{"compound": "Ti3W2Zn", "space_group": "Cmmm", "method": "r2SCAN", "bulk resistivity at room temperature [μΩ-cm]": 32.1}
{"compound": "Au3GaAlSb5", "space_group": "R3m", "method": "PBEsol", "density of states within about 0.2 eV of the Fermi energy [states/eV per atom]": 0.514}
{"compound": "C15 NbCo2", "system": "under biaxial strain of +3% in the (001) plane", "method": "LDA (VWN)", "computed energy gap [eV]": 0.00, "observed": "unstrained NbCo2 (MgCu2 type, Fd-3m): band gap 0 eV (a metal, no gap)"}
{"compound": "Au3Zn", "space_group": "P-6m2", "method": "optB88-vdW", "minimum optical phonon frequency ω_min at the Γ point (imaginary modes negative) [cm⁻¹]": 48.73}
{"compound": "Rb2LiAlF6", "space_group": "P-3m1", "system": "-3% (11-20) biaxial strain, out-of-plane dimension fixed", "method": "HSE06+BSE", "binding energy of the lowest Q = 0 exciton [eV]": 1.631, "refractive index n at 589 nm with electron-hole interaction": 1.470}
{"compound": "AgZnHgI5", "space_group": "P1", "method": "PBEsol", "K_0 [GPa]": 6}
{"compound": "CaCu2Sn", "space_group": "P4/mmm", "method": "r2SCAN", "crystal density [g/cm3]": 6.237, "average nearest-neighbor distance [angstrom]": 2.938, "unit cell dimension a [angstrom]": 4.460, "length of lattice vector c [angstrom]": 3.827, "mean Cu-site bond distance (CN = 8) [angstrom]": 2.938}
{"compound": "TiNbCAs", "space_group": "P63mc", "method": "r2SCAN-L", "density of states within about 0.2 eV of the Fermi energy [states/eV per atom]": 0.246}
{"compound": "Ni3PdZn4As4", "space_group": "P-43m", "method": "MACE-MPA-0 (machine-learned potential)", "isotropic shear modulus μ (Hill approximation) [GPa]": 24.82, "Young's modulus E in the Hill approximation [GPa]": 69.13, "highest zone-center phonon frequency of the computed cell [cm⁻¹]": 197.2, "energy relative to the composition-weighted average of NiZnAs and PdZnAs in their F-43m forms [meV atom⁻¹]": -4.262, "Poisson's ratio (Voigt–Reuss–Hill average)": 0.393, "longitudinal wave velocity of the polycrystalline aggregate [km/s]": 4.401}
{"compound": "Si4Ge3Sn", "space_group": "R3m", "method": "HSE12", "computed direct gap E_g,dir [eV]": 0.649}
{"compound": "Cd5STe4", "space_group": "I-4", "system": "sheared by +1.12% between the [001] and [110] axes", "method": "PBEsol", "minimum optical phonon frequency ω_min at the Γ point (imaginary modes negative) [cm⁻¹]": 40.56}
{"compound": "TaNb3AsBi3", "space_group": "Pmm2", "system": "+2.4% [010] uniaxial strain, lateral dimensions fixed", "method": "r2SCAN", "density of states within about 0.2 eV of the Fermi energy [states/eV per atom]": 0.283, "strain energy [meV atom⁻¹]": 7.330, "uniaxial stress (tension positive) [GPa]": 4.362}
{"compound": "Sc2Pt3Al", "space_group": "R-3m", "method": "HSE12s+SOC", "density of states within about 0.2 eV of the Fermi energy [states/eV per atom]": 0.384}
{"compound": "PtAuAl2", "space_group": "Fm-3m", "method": "PBEsol", "minimum optical phonon frequency ω_min at the Γ point (imaginary modes negative) [cm⁻¹]": 69.69}
{"compound": "TaNb2Ru6Pt3", "space_group": "C2/m", "method": "AM05", "computed energy gap [eV]": 0.00}
{"compound": "boron sulfide (B2S3)", "space_group": "Cmc2_1", "system": "uniaxial [100] strain of -0.5%", "method": "HSE06", "computed direct gap E_g,dir [eV]": 3.025}
{"compound": "LaRuRhP2", "space_group": "I-4m2", "method": "HSE06", "computed energy gap [eV]": 0.00}
{"compound": "Zr2PdSb3", "space_group": "P-4m2", "method": "PBEsol", "density of states within about 0.2 eV of the Fermi energy [states/eV per atom]": 0.537, "orientationally averaged unscreened plasma frequency [eV]": 3.750, "intraband plasma energy for polarisation parallel to the basal plane [eV]": 4.452, "bare c-axis plasma frequency ω_p,c [eV]": 1.599, "direction-averaged ρλ [10⁻¹⁶ Ω m²]": 19.82, "in-plane ρ_0 × λ (⊥ c) [10⁻¹⁶ Ω m²]": 14.61}
{"compound": "InBNP", "space_group": "R3m", "system": "at 15 GPa", "method": "PET-OMAD-S (machine-learned potential)", "minimum optical phonon frequency ω_min at the Γ point (imaginary modes negative) [cm⁻¹]": 126.8, "Tr(κ_L)/3 at 300 K [W/(m K)]": 92.42, "κ_L perpendicular to c at 300 K [W/(m K)]": 106.6, "κ_L,c(300 K) [W/(m K)]": 64.11, "mean phonon thermal conductivity κ_ph at 300 K, excluding phonon-isotope scattering [W/(m K)]": 94.35}
{"compound": "MnGa2Al6", "space_group": "P-62m", "method": "AM05", "computed energy gap [eV]": 0.00}
{"compound": "CdZn2S2Se", "space_group": "C222", "method": "HISS", "remark": "without LO-TO splitting", "highest phonon wavenumber at q = 0 (without LO–TO splitting) [cm⁻¹]": 330}
{"compound": "α-titanium", "method": "GFN1-xTB (tight binding)", "minimum optical phonon frequency ω_min at the Γ point (imaginary modes negative) [cm⁻¹]": 151.9}
{"compound": "Hf3MnP4", "space_group": "P3m1", "method": "SevenNet-l3i5 (machine-learned potential)", "C44 [GPa]": 97.75, "Poisson's ratio (Voigt–Reuss–Hill average)": 0.320, "longitudinal wave velocity of the polycrystalline aggregate [km/s]": 5.239, "polycrystalline transverse sound velocity [km/s]": 2.693, "Debye temperature from elastic wave velocities [K]": 352.3}
{"compound": "MgZrZn", "space_group": "P4/nmm", "system": "+2.4% biaxial strain in the (001) plane", "method": "HSE12s", "minimum optical phonon frequency ω_min at the Γ point (imaginary modes negative) [cm⁻¹]": 91.20}